Within r²SCAN, Y2CuGe (space group Amm2) is found to have a net moment of 0.0 μB/atom.
Interstitial N in CoNi2 (space group Immm) was studied in r²SCAN, where its binding energy of one added N atom equals -0.97 eV, its volume that one added N atom takes up equals 7.2 Å³ and its change of the cell's net moment with one N atom added equals -1.3 μB.
ordered CdSnAs₁.₅P₀.₅ (space group C2) was studied in HSE06+D3, where its volume equals 26 Å³/atom.
Within r²SCAN, Ir₂Ho₂Si (space group C2/c) is found to have a volume of 19 Å³/atom.
Within r²SCAN, the (113) surface of W15CoB16 (space group C2) (no spin) is found to have a surface energy of 2.4 J/m2.
Within r²SCAN, rock-salt yttrium antimonide (space group Fm-3m) is found to have a net moment of 0.0 μB/atom.
Within r2SCAN+rVV10, the (210) surface of Eu3InO (space group Pm-3m) is found to have a work function of 2.7 eV.
Within r2SCAN+rVV10, Bi₃AsSe₃ (space group P2₁/m) is found to have a shear modulus of 16 GPa and a Young's modulus of 40 GPa.
Ti₂Sr₂O₅Cl₂ (space group I4/mmm) was studied in HSE, where its calculated least direct gap equals 4.01 eV and its calculated band gap with spin-orbit coupling equals 3.51 eV.
Co₂CeGeC (space group Cmcm) was studied in r²SCAN (remark: the magnetic order is undecided), where its largest atomic moment equals 0.55 μB, its magnetisation equals 0.00 T, its size of the spin polarisation at Fermi level equals 0.00 % and its lead of parallel spins over the best other order equals -3 meV per magnetic atom.
Ru₄TaHf₃ (space group Im-3m) was studied in r²SCAN, where its energy of formation equals -0.7 eV/atom.
Within r2SCAN, against HSE06's band edges, the Alᵢ defect in MgB₉N (space group R-3m) is found to have a defect's deepest level, from the nearer band edge of 1.08 eV.
Th₃₁La (space group Pm-3m) was studied in r²SCAN, where its density equals 11.80 g/cm³, its energy above competing phases equals 7 meV/atom, its cohesive energy equals 5.86 eV/atom and its states at Fermi level equals 1.16 per eV per atom.
Ni₃ScGe₂ (space group P6₃/mmc) was studied in r²SCAN, where its density equals 7.33 g/cm³, its cohesive energy equals 4.83 eV/atom and its states at Fermi level equals 0.555 per eV per atom.
Ca3Fe2Zr2SiO12 (space group I41/acd) was studied in r2SCAN+U, where its shear modulus equals 65 GPa and its Young's modulus equals 166 GPa.
The (010) surface of Ti4GeSi7 (space group P-1) was studied in r²SCAN, where its surface energy equals 1.6 J/m2.
Within r²SCAN, Ga₄As₂O₉ (space group Pbam) (remark: without LO-TO splitting) is found to have a top optical phonon of 924 cm-1.
Within r2SCAN, against HSE06's band edges, the Liᵢ defect in K2NiF4-type dicalcium silicate is found to have a defect's donor level, below the conduction-band bottom of 0.33 eV and a defect's deepest level, from the nearer band edge of 0.33 eV.
Within r²SCAN, CALYO (space group I4mm) is found to have a net moment of 0.0 μB/atom.
NaCl-type lanthanum arsenide was studied in r2SCAN+rVV10, where its density equals 6.03 g/cm³, its cohesive energy equals 5.48 eV/atom and its states at Fermi level equals 0.02 per eV per atom. Measurements on LaAs (Fm-3m) find a cohesive energy of 1039 kJ/mol, or 5.384 eV per atom (heats of formation).
Within HSE, CuPt-ordered GaAs₀.₅P₀.₅ is found to have an energy of formation of -0.5 eV/atom.
Within r²SCAN, the (310) surface of Fe8Co (space group I4/mmm) is found to have a work function of 4.0 eV.
Y3TaO7 (space group C2221) was studied in r²SCAN, where its energy of a vacancy of O in a face equals 5.62 eV.
GaNb₃C₂ (space group P6₃/mmc) was studied in r2SCAN+rVV10, where its bulk modulus equals 224 GPa.